First-principles data

According to r2SCAN+rVV10, the removal of one surface atom as Co(g) on initially bare CoSi2(111), ending in a Si-Co-Si trilayer, after adsorbing 24.6 O per nm² (1.10 nm² cell) (remark: not checked against measurements; a rebuilt layer, which a real surface needn't reach; an upper bound; the slab may be too thin) has an E_removal (easiest site found, any ligands from the surface) of 5.07 eV.
According to HSE06//r2SCAN+rVV10, the removal of one surface atom as InCl3(g) on bare In0.5Ga0.5As(110) following chlorine adsorption, 5.5 × 10¹⁴ cm⁻² Cl added (lateral cell area of 1.46 nm²) (remark: not checked against measurements; a rebuilt layer, which a real surface needn't reach; an upper bound; the alloy is an ordered stand-in) has an E_removal (easiest site found, any ligands from the surface) of 2.63 eV.
According to r2SCAN+rVV10, the removal of one surface atom as Si(g) on initially bare Si(100), with buckled dimers (p(2×2)), after adsorbing 1.7 S per nm² (1.18 nm² cell) (remark: not checked against measurements; an upper bound) has an E_removal (easiest site found, any ligands from the surface) of 5.30 eV.
At the RPBE//r2SCAN+rVV10 level, the removal of one surface atom as AuF3(g) on F-covered Au(111) at a coverage of 4.6 F atoms/nm², starting from the clean surface (lateral cell area of 0.87 nm²) (remark: not checked against measurements; an upper bound) shows an E_removal (easiest site found, any ligands from the surface) of 1.75 eV.
According to r2SCAN+rVV10, the removal of one surface atom as GeH2(g) on Si0.5Ge0.5(100)-(2×1), with one H on each dimer atom, after adsorbing 2.4 HCl per nm² (1.23 nm² cell) (remark: not checked against measurements; a rebuilt layer, which a real surface needn't reach; an upper bound; one random arrangement of the alloy) has an E_removal (easiest site found, any ligands from the surface) of 3.22 eV.
At the rev-vdW-DF2//r2SCAN+rVV10 level, the removal of one surface atom as HfF4(g) on aminated monoclinic HfO2(001) slab (bridging NH2: 3.8 nm⁻², bridging OH: 3.8 nm⁻²) with 7.6 HF nm⁻² adsorbed (lateral cell area of 1.05 nm²) (remark: not checked against measurements; a rebuilt layer, which a real surface needn't reach; an upper bound; the starting surface has a lower form) shows an E_removal (easiest site found, any ligands from the surface) of 5.23 eV.
According to RPBE//r2SCAN+rVV10, the removal of one surface atom as NH3(g) on rearranged form of amorphous Si3N4 with NH2 and NH, after adsorbing 6.9 HF per nm² (1.16 nm² cell) (remark: not checked against measurements; a rebuilt layer, which a real surface needn't reach; an upper bound; one patch of a glass that a learned potential made; the starting surface has a lower form) has an E_removal (easiest site found, any ligands from the surface) of 0.19 eV.
According to RPBE//r2SCAN+rVV10, the removal of one surface atom as H2O(g) on HF-adsorbed α-quartz SiO2(0001) (2.8 molecules/nm², initially bare with Si–O–Si termination) (lateral cell area of 1.44 nm²) (remark: not checked against measurements; a rebuilt layer, which a real surface needn't reach; an upper bound) has an E_removal (easiest site found, any ligands from the surface) of 1.77 eV.
At the r2SCAN+rVV10 level, the removal of one surface atom as TiCl4(g) on hydroxylated anatase TiO2(001) with a terminal OH coverage of 4.7 per nm², in which 4.7 OH per nm² have been replaced by Cl (lateral cell area of 1.28 nm²) (remark: not checked against measurements; an upper bound) shows an E_removal (easiest site found, any ligands from the surface) of 6.17 eV.
According to r2SCAN+rVV10, the removal of one surface atom as CO2(g) on 4H-SiC(000-1), with one H on each top C atom, after adsorbing 2.0 O per nm² (0.98 nm² cell) (remark: not checked against measurements; a rebuilt layer, which a real surface needn't reach; an upper bound; on the hexagonally stacked one of this polytype's two terraces) has an E_removal (easiest site found, any ligands from the surface) of 6.24 eV.
According to rev-vdW-DF2//r2SCAN+rVV10, the removal of one surface atom as H2O(g) on hydroxylated monoclinic ZrO2(001), with 7.5 bridging OH per nm², after adsorbing 5.6 HCl per nm² (1.07 nm² cell) (remark: not checked against measurements; a rebuilt layer, which a real surface needn't reach; an upper bound) has an E_removal (easiest site found, any ligands from the surface) of 1.12 eV.
According to HSE06//r2SCAN+rVV10, the removal of one surface atom as AsF3(g) on bare GaAs(110) following fluorine adsorption, 8.9 × 10¹⁴ cm⁻² F added (lateral cell area of 1.35 nm²) (remark: not checked against measurements; a rebuilt layer, which a real surface needn't reach; an upper bound) has an E_removal (easiest site found, any ligands from the surface) of 2.96 eV.
According to rev-vdW-DF2//r2SCAN+rVV10, the removal of one surface atom as NbF5(g) on F-covered Nb(110) at a coverage of 6.5 F atoms/nm², starting from the clean surface (lateral cell area of 0.92 nm²) (remark: not checked against measurements; an upper bound) has an E_removal (easiest site found, any ligands from the surface) of 7.10 eV.
At the rev-vdW-DF2//r2SCAN+rVV10 level, the removal of one surface atom as GeI4(g) on initially bare Ge(100), with buckled dimers (p(2×2)), after adsorbing 7.8 I per nm² (1.28 nm² cell) (remark: not checked against measurements; a rebuilt layer, which a real surface needn't reach; an upper bound) shows an E_removal (easiest site found, any ligands from the surface) of 1.75 eV.
According to r2SCAN+rVV10, the removal of one surface atom as IrBr(g) on Br-covered Ir(100) at a coverage of 13.6 Br atoms/nm², starting from the clean surface (lateral cell area of 1.18 nm²) (remark: not checked against measurements; a rebuilt layer, which a real surface needn't reach; an upper bound) has an E_removal (easiest site found, any ligands from the surface) of 5.92 eV.
At the r2SCAN+rVV10 level, the removal of one surface atom as SiS(g) on reconstructed C54 TiSi2(001) slab with 0.6 S per nm² adsorbed (lateral cell area of 1.57 nm²) (remark: not checked against measurements; a rebuilt layer, which a real surface needn't reach; an upper bound) shows an E_removal (easiest site found, any ligands from the surface) of 4.59 eV.